DFT results

## monoclinic WSe3O12 in C2, no. 5, +2% uniaxial strain along [001], other dimensions held
DFT-PBEsol results
energy relative to the unstrained cell: 2.639 meV/atom
uniaxial stress, positive in tension: 4.869 GPa

## wolframite-type MgWO4 in P2/c, no. 13, -0.5% uniaxial strain along [010]
SCAN results
energy relative to the unstrained cell: 0.185 meV/atom
uniaxial stress, positive in tension: -0.921 GPa

## L21-TiNi2Al, +1.6% biaxial strain in the (001) plane, other dimensions held
MEAM (force field) results
energy relative to the unstrained cell: 6.321 meV/atom
mean in-plane stress, positive in tension: 4.945 GPa

## H-type La2Si2O7, -1.6% uniaxial strain along [010]
MACE-MPA-0 (machine-learned potential) results
energy relative to the unstrained cell: 1.625 meV/atom
uniaxial stress, positive in tension: -2.417 GPa

## Cd2Hg4S3Se3 in Cm, -2.4% biaxial strain in the (100) plane, other dimensions held
WC results
energy relative to the unstrained cell: 12.53 meV/atom
mean in-plane stress, positive in tension: -3.237 GPa

## beta-quartz SiO2, +1.6% uniaxial strain along [0001]
non-SCC DFTB (tight binding) results
energy relative to the unstrained cell: 1.027 meV/atom
uniaxial stress, positive in tension: 1.612 GPa

## monoclinic CdSn5Te6 in C2/m, no. 12, +3% biaxial strain in the (001) plane
MACE-MPA-0 (machine-learned potential) results
energy relative to the unstrained cell: 9.253 meV/atom
mean in-plane stress, positive in tension: 1.523 GPa

## Al3GaBP5 in Cm, -2% uniaxial strain along [001]
GFN1-xTB (tight binding) results
energy relative to the unstrained cell: 1.969 meV/atom
uniaxial stress, positive in tension: -1.593 GPa

## cubic Ca2Ta2O7 in Fd-3m, no. 227, +1.6% uniaxial strain along [111], other dimensions held
PET-MAD-S 1.6 (machine-learned potential) results
energy relative to the unstrained cell: 2.928 meV/atom
uniaxial stress, positive in tension: 4.560 GPa

## orthorhombic Mg14Si5O24 in Pbam, no. 55, +2% biaxial strain in the (001) plane
PET-MAD-S 1.6+D3(BJ) (machine-learned potential) results
energy relative to the unstrained cell: 8.086 meV/atom
mean in-plane stress, positive in tension: 6.509 GPa

## WC-type ZrTe, +3% uniaxial strain along [1-100], other dimensions held
DFT-r2SCAN results
energy relative to the unstrained cell: 8.814 meV/atom
uniaxial stress, positive in tension: 3.839 GPa

## hexagonal YAuO2 in P6_3/mmc, no. 194, +0.5% biaxial strain in the (0001) plane
DFT-PBEsol results
energy relative to the unstrained cell: 0.328 meV/atom
mean in-plane stress, positive in tension: 0.858 GPa

## orthorhombic Sr2Au3Ag4 in Fmmm, no. 69, +0.75% uniaxial strain along [001]
MACE-MPA-0 (machine-learned potential) results
energy relative to the unstrained cell: 0.282 meV/atom
uniaxial stress, positive in tension: 0.535 GPa

## monoclinic ZrHfSe2Te2 in P2/m, no. 10, -1.5% uniaxial strain along [100]
vdW-DF3-opt1 results
energy relative to the unstrained cell: 0.833 meV/atom
uniaxial stress, positive in tension: -0.605 GPa

## ilmenite-type ZnTiO3, +1% uniaxial strain along [0001], other dimensions held
PET-OMat-S (machine-learned potential) results
energy relative to the unstrained cell: 0.745 meV/atom
uniaxial stress, positive in tension: 2.217 GPa

## orthorhombic RuPt4NiSi4 in Amm2, no. 38, +1% uniaxial strain along [100], other dimensions held
PET-OMat-S (machine-learned potential) results
energy relative to the unstrained cell: 1.448 meV/atom
uniaxial stress, positive in tension: 3.137 GPa

## monoclinic InGaAlSb3 in Cm, no. 8, +3% uniaxial strain along [001]
DFT-PBEsol results
energy relative to the unstrained cell: 4.332 meV/atom
uniaxial stress, positive in tension: 1.556 GPa

## α-MoB2 in P6/mmm, +1% uniaxial strain along [1-100]
PET-OMAD-S (machine-learned potential) results
energy relative to the unstrained cell: 1.167 meV/atom
uniaxial stress, positive in tension: 4.441 GPa

## rhombohedral perovskite KNbO3, -1.5% biaxial strain in the (11-20) plane
DFT-r2SCAN results
energy relative to the unstrained cell: 4.872 meV/atom
mean in-plane stress, positive in tension: -3.681 GPa

## hexagonal Pd2Pb in P6_3/mmc, no. 194, -2% biaxial strain in the (0001) plane
DFT-r2SCAN results
energy relative to the unstrained cell: 12.19 meV/atom
mean in-plane stress, positive in tension: -5.467 GPa

## monoclinic Ca2ZnNSb in P2_1/m, no. 11, -0.5% biaxial strain in the (100) plane
PET-OMAD-S (machine-learned potential) results
energy relative to the unstrained cell: 0.351 meV/atom
mean in-plane stress, positive in tension: -0.528 GPa

## tetragonal Sc4In2GaN7 in I4mm, no. 107, +2.4% uniaxial strain along [001], other dimensions held
DFT-r2SCAN results
energy relative to the unstrained cell: 6.145 meV/atom
uniaxial stress, positive in tension: 7.064 GPa

## rhombohedral In5GaAlN7 in R3m, no. 160, -1% uniaxial strain along [0001]
GFN1-xTB (tight binding) results
energy relative to the unstrained cell: 0.510 meV/atom
uniaxial stress, positive in tension: -1.237 GPa

## hexagonal Ru9Al in P-6m2, no. 187, -1.5% biaxial strain in the (11-20) plane
GFN1-xTB (tight binding) results
energy relative to the unstrained cell: 7.752 meV/atom
mean in-plane stress, positive in tension: -6.675 GPa

## tetragonal Cu2ZnGeTe4 in I-4, no. 82, +1% uniaxial strain along [001]
optPBE-vdW results
energy relative to the unstrained cell: 0.313 meV/atom
uniaxial stress, positive in tension: 0.379 GPa

## trigonal Ga4Al2As3Sb3 in P3m1, no. 156, +1.5% biaxial strain in the (0001) plane
DFT-r2SCAN results
energy relative to the unstrained cell: 4.732 meV/atom
mean in-plane stress, positive in tension: 1.971 GPa

## α-PbO2 in Pbcn, -0.8% uniaxial strain along [001]
optPBE-vdW results
energy relative to the unstrained cell: 0.377 meV/atom
uniaxial stress, positive in tension: -0.873 GPa

## monoclinic SnSeTe in C2/m, no. 12, -0.5% biaxial strain in the (100) plane
DFT-PBEsol results
energy relative to the unstrained cell: 0.207 meV/atom
mean in-plane stress, positive in tension: -0.175 GPa

## tetragonal MoPt5Cu4 in P4/mmm, no. 123, +1% biaxial strain in the (001) plane
SevenNet-0 (machine-learned potential) results
energy relative to the unstrained cell: 2.092 meV/atom
mean in-plane stress, positive in tension: 2.275 GPa

## tetragonal Ca2B2SiO7 in P-42_1m, no. 113, -1% uniaxial strain along [100]
PET-OMAD-S (machine-learned potential) results
energy relative to the unstrained cell: 0.777 meV/atom
uniaxial stress, positive in tension: -2.478 GPa

## NiAs-type MoN, +3.6% shear strain between [11-20] and [1-100]
PET-MAD-S 1.6 (machine-learned potential) results
energy relative to the unstrained cell: 4.698 meV/atom
shear stress: 4.294 GPa

## trigonal In4GaAlN6 in P3, no. 143, +3% shear strain between [11-20] and [1-100]
DFT-r2SCAN results
energy relative to the unstrained cell: 2.804 meV/atom
shear stress: 2.163 GPa